1. H-transfer step from adsorbed CH2CHCCHCHCHC to the Rh(111) surface, CH2CHCCHCHCHC* → CHCHCCHCHCHC* + H*: rev-vdW-DF2 C-H distance in the transition state (breaking bond) 1.59 Å, magnitude of the transition state's imaginary frequency (rigid slab) 762 cm-1, net Bader charge on the adsorbate in the transition state -0.66 e, zero-point correction to the forward barrier -0.14 eV
2. H-covered Ge(110) surface, apart from the reacting sites, reaction CH3* + H* → CH4(g) (recombinative desorption) at two bonded surface atoms (Ge-CH3 and Sn-H), 1.36 nm² cell: r²SCAN+rVV10 (remark: this method missed its lab check on barriers; a higher saddle may lie on the way; the surface rearranged as it relaxed) activation barrier 2.13 eV, reverse barrier (from the adsorbed products) 1.72 eV
3. bare RuAl(110), C atom (in CH3; bonded to 3 H, and to 2 Ru of the surface) of reacted SiHMe3 (split into C2H6Si (on Ru), H (on Ru) and CH3 (on Ru)), coverage 1.00 per nm²: r²SCAN ΔSCF on r²SCAN+rVV10 geometries (remark: not checked against measurements; other products may be lower) core-level C 1s binding-energy shift (relative to C bonded to 3 H and Si in gaseous SiHMe3, after adding the adsorbate-free surface's work function) -1.43 eV, initial-state part of the C 1s shift (relative to C bonded to 3 H and Si in gaseous SiHMe3, after adding the adsorbate-free surface's work function) 1.85 eV, final-state (screening) part of the C 1s shift (relative to C bonded to 3 H and Si in gaseous SiHMe3, after adding the adsorbate-free surface's work function) -3.28 eV
4. TiN(001)/m-HfO2(010)/TiN(001) (+7.5 O/nm²), O vacancy (4.4 Å into the monoclinic HfO2(010) from the electrode's outer plane; nearest its centre are O at 2.0 Å, O at 2.1 Å and Hf at 2.2 Å) in a stack: PBEsol on r²SCAN geometries (remark: atoms' shifts narrowly missed their lab check; one small model of the interface) initial-state O 1s binding-energy shift caused by the defect (one atom 2.5 Å from the defect's centre, the higher in value of 2 sorts there) 0.57 eV, initial-state O 1s binding-energy shift caused by the defect (one atom 2.6 Å from the defect's centre) 0.40 eV, initial-state O 1s binding-energy shift caused by the defect (one atom 2.8 Å from the defect's centre) 0.16 eV, initial-state O 1s binding-energy shift caused by the defect (one atom 3.1 Å from the defect's centre) 0.31 eV, initial-state O 1s binding-energy shift caused by the defect (mean over 2 atoms 3.2 Å from the defect's centre) 0.15 eV, initial-state Hf 4f binding-energy shift caused by the defect (one atom 3.3 Å from the defect's centre) 0.02 eV
5. cleavage of the ZrBr–O bond in gas-phase ZrOBr: ωB97M-V//ωB97X-D3(BJ) (remark: not checked against measurements; a ground state's spin is unsure) bond dissociation energy at 0 K 7.78 eV
6. Pt(111) slab, initially bare, with Cl surface coverage of 11.2 atoms per square nanometre, 0.80 nm² cell: r²SCAN+rVV10 (remark: a rebuilt layer, which a real surface needn't reach; from a provisional projection; r2SCAN+rVV10's magnetism here may be an artefact) mean Cl-Pt ICOHP (added Cl bonded to 2 Pt) -2.43 eV, mean Cl-Pt bond order ICOBI (added Cl bonded to 2 Pt) 0.36
7. the gas-phase dissociative electron attachment e⁻ + MoO2EtCl → MoO2Et + Cl⁻: r²SCAN-D4//ωB97X-D3(BJ) (remark: not checked against measurements) thermochemical threshold energy at 0 K 0.84 eV
8. niobium arsenide (I4_1md), freestanding 1.18-nm-thick (001)-oriented thin film, 8 atomic layers, unlike faces with the top one Nb-terminated, with 8.3 N atoms/nm² adsorbed in an ordered layer on the top face: PBEsol on rescaled r²SCAN geometries (remark: this method missed its lab check on elements' work functions) work function (mean of the top and bottom faces) 5.86 eV
9. a-In–Ga–Zn–O with cation ratio In:Ga:Zn = 2:2:1, O atom (bonded to 3 In and 1 Ga; 2.52 Å from the defect) at interstitial H (charge +1; as a hydroxyl; nearest metals In at 2.5 Å, In at 2.7 Å, In at 2.7 Å, In at 2.7 Å and Zn at 2.7 Å): r2SCAN (remark: such values missed their lab check; a learned potential made the glass; includes a lasting rearrangement of the glass; the sign means little, as η is near 1) quadrupole coupling C_Q of ¹⁷O 1.61 MHz, field-gradient asymmetry η 0.96
10. Pca2_1 Hf0.5Zr0.5O2 (101) slab in vacuum (8 cation layers), polar axis c, Hf and Zr in alternate planes, in-plane lattice relaxed, with areas as cut, with 1 × (OH⁻ added on the positive face and H⁺ added on the negative face) per 37 Å² cell: r²SCAN+rVV10 (remark: not checked against measurements; sensitive to the arrangement of H; the k-mesh can miss a band edge) ionisation energy (polarization's positive face) 6.24 eV, ionisation energy (polarization's negative face) 6.29 eV, electron affinity (polarization's positive face) 1.88 eV, electron affinity (polarization's negative face) 1.92 eV, calculated band gap (counting any surface states) 4.37 eV
11. CF adsorbed on the bare (111) facet of Cu, coverage 1.14 per nm², intact: r²SCAN+rVV10 shortest bond from adsorbate C to surface Cu 1.91 Å, largest change in C-F bond length on adsorption 0.039 Å
12. ZrO2 in space group Pca2₁ (No. 29), (001) film at -1% biaxial strain: LDA (remark: not checked against measurements) lattice constant a 5.161 Å, lattice constant b 4.966 Å, lattice constant c 5.067 Å
13. a-In–Ga–Zn–O with cation ratio In:Ga:Zn = 1:2:1, Ga atom (neighbours O at 1.82, 1.86, 1.89, 2.02 and 2.14 Å; nearest metal Zn at 3.01 Å), defect-free, quenched sample 3: r2SCAN (remark: not checked against measurements; a learned potential made the glass) initial-state Ga 1s binding-energy shift (relative to its element's mean in the defect-free film) 0.32 eV
14. *SiH2OCH3 → *CH3O + *SiH2 on the Si-terminated (10-12) facet of NbSi2: optB88-vdW//rev-vdW-DF2 (remark: the same calculation in rev-vdW-DF2 missed its lab check; the surface itself rearranges) activation barrier from the adsorbed reactant 0.23 eV
15. amorphous In-Ga-Zn oxide (In:Ga:Zn = 2:1:3), Zn atom (neighbours O at 1.96, 1.99, 2.01 and 2.04 Å; nearest metal Zn at 2.80 Å; 2.01 Å from the defect) at an O vacancy (charge +1; the missing O was bonded to 2 In and 2 Zn; nearest metals Zn at 2.0 Å, In at 2.0 Å, In at 2.4 Å, Zn at 2.8 Å and In at 3.4 Å): HSE06 on r²SCAN geometries (remark: not checked against measurements; a learned potential made the glass; it may ionize in a larger cell; the isotropic part lacks core polarization; this form is never the stable one in HSE06) isotropic ⁶⁷Zn hyperfine coupling 17.9 MHz, principal ⁶⁷Zn hyperfine value (smallest in size) 16.0 MHz, principal ⁶⁷Zn hyperfine value (middle in size) 17.3 MHz, principal ⁶⁷Zn hyperfine value (largest in size) 20.5 MHz
16. α-cristobalite SiO2(101) with 4.9 single silanols per nm², etch step (*O)3Si(OH) + HI(g) → (*O)3SiI + H2O(g) (HI replacing OH), 1.63 nm² cell: transition-state theory on RPBE//r²SCAN+rVV10 (remark: r2SCAN+rVV10 missed its lab check on barriers) log10 of the rate of crossing the barrier in s⁻¹ (from the gas at 1 Torr, per free site, 25 °C) -20.0, log10 of the rate of crossing the barrier in s⁻¹ (from the gas at 1 Torr, per free site, 250 °C) -10.6, log10 of the rate of crossing the barrier in s⁻¹ (from the gas at 1 Torr, per free site, 600 °C) -5.5
17. isolated neutral Si–Nb atom pair, lowest electronic state found: scalar-relativistic r²SCAN highest occupied orbital energy (0.2 Å apart) -2.72 eV, highest occupied orbital energy (0.25 Å apart) -2.66 eV, highest occupied orbital energy (0.3 Å apart) -2.65 eV, highest occupied orbital energy (0.35 Å apart) -2.73 eV, highest occupied orbital energy (0.4 Å apart) -2.89 eV, highest occupied orbital energy (0.45 Å apart) -3.88 eV
18. (0001)-oriented β-Si3N4 with 6.0 NH2 and 6.0 NH surface species per nm², band of the antisymmetric Mo-Cl stretch of Cl bonded to Mo (mixed with the skeletal bend at Mo bonded to three Cl and two N; skeletal bend at Si bonded to four N; one mode per cell) at the reacting site after the step N-MoCl4* + NH3 → N-MoCl3(NH2)* + HCl (earlier: MoCl5 binds at N-H and loses Cl as HCl; one surface proton had also moved), 1.5 nm² cell: PBEsol (remark: the product may have lower forms) mean length of the stretching bonds 2.358 Å
19. amorphous Al2O3 with 7.2 OH per nm², Cl atom (bonded to Hf; accepting an H bond from O) of intact adsorbed HfCp2Cl2, coverage 0.90 per nm²: HSE06 ΔSCF on r²SCAN+rVV10 geometries (remark: not checked against measurements; one small patch, and a learned potential made the glass; the surface is metastable, as it has a lower form) core-level Cl 2p3/2 binding-energy shift (relative to Cl bonded to Hf in gaseous HfCp2Cl2) -1.12 eV
20. Si(100)-(2×1), with one F on each dimer atom, etch step (*Si)2(*SiF)Si• + Br2(g) → (*Si)2(*SiF)SiBr + Br(g) (the dangling bond taking Br from Br2), 1.18 nm² cell: HSE06-D3(BJ)//r²SCAN+rVV10 (remark: not checked against measurements; other bonds change too; without the halogen atom's spin-orbit coupling) reaction energy (from the separated reactants to the separated products) -1.40 eV, reaction energy (from the separated reactants to the adsorbed products, before desorption) -3.13 eV
21. tantalum (Im-3m), vacancy-trapped oxygen, O next to 5 Ta, including the vacancy's formation, O taken from O2 gas: r2SCAN (remark: not checked against measurements) solution energy (without zero-point energy) -1.97 eV, solution energy (with zero-point energy) -1.94 eV
22. a Ga dangling bond (backed by three N) near the interface of SiO2 on the polar faces of Al0.25Ga0.75N, 0.6 Å into the Al0.25Ga0.75N from interface 1, the metal face, (0001), of Al0.25Ga0.75N against SiO2, total charge +1, reaction: Ga-H + H on an anion → bare Ga + H2: HSE06 (remark: one path at one site in one model; the reactants have a lower arrangement; not checked against measurements) forward barrier 0.37 eV, reaction energy (final less initial state) 0.26 eV
23. amorphous InGaZnO4 cooled from the melt at 3 K/ps, Ga atom (bonded to 5 O; 3.84 Å from the defect) at an O vacancy holding one H (charge +1; as H on metal; the missing O was bonded to 1 In, 1 Ga and 2 Zn; nearest metals Zn at 1.8 Å, In at 2.2 Å, Zn at 2.3 Å, Zn at 3.0 Å and Ga at 3.1 Å): r2SCAN (remark: such values missed their lab check; a learned potential made the glass) quadrupole coupling C_Q of ⁷¹Ga -10.9 MHz, field-gradient asymmetry η 0.58
24. Ca-doped wurtzite ZnO with Ca on 16.7% of cation sites, stress-free, one quasi-random Zn40Ca8O48 cell, single domain: r²SCAN+rVV10 (remark: this method missed its lab check) piezoelectric constant d33 28.1 pm/V, piezoelectric constant d31 -12.2 pm/V, piezoelectric constant d15 -13.6 pm/V, piezoelectric constant d33,f of a clamped film (along c) 10.65 pm/V